We ran PBEsol+D3(BJ) on CuCdZn2O4 (P3m1) (remark: doubtful: it includes the strain energy of another functional's geometry) and found that its E_f is -0.99 eV/atom.

We ran r²SCAN+rVV10 on Ge2Si7C3 (Cm, monoclinic) (remark: doubtful: it includes the strain energy of another functional's geometry) and found that its E_f is 0.25 eV/atom.

We ran PET-OMat-S (machine-learned potential) on Cu2InYTe4 (P2/m, monoclinic) and found that its E_f is -0.49 eV/atom.

We ran OFR2 on Pb3Au2Zn2P4 (P-3m1) (remark: doubtful: it includes the strain energy of another functional's geometry) and found that its E_f is -0.09 eV/atom.

We ran BLYP on IrNb (P2/m, monoclinic) (remark: doubtful: it includes the strain energy of another functional's geometry) and found that its E_f is -0.52 eV/atom.

We ran BEEF-vdW on Sn4Ca2Eu (Immm, orthorhombic) and found that its E_f is -0.52 eV/atom.

When SnThS3 (P2_1/m, monoclinic) is calculated with PBEsol, the E_f is -1.38 eV/atom.

When In4SSe3Te2 (R3m, rhombohedral) is calculated with vdW-DF-cx (remark: doubtful: it includes the strain energy of another functional's geometry), the E_f is -0.44 eV/atom.

When Co2Cr2VNb3 (Cmcm, orthorhombic) is calculated with r²SCAN+rVV10, the E_f is 0.07 eV/atom.

When Ga4In2Te5Se (Cm, monoclinic) is calculated with OFR2 (remark: doubtful: it includes the strain energy of another functional's geometry), the E_f is -0.41 eV/atom.

When BaPbAg2Te2F2 (P4mm) is calculated with PBEsol, the E_f is -1.45 eV/atom.

We ran rev-vdW-DF2 on VPtHfS6 (P312, trigonal) and found that its E_f is -0.98 eV/atom.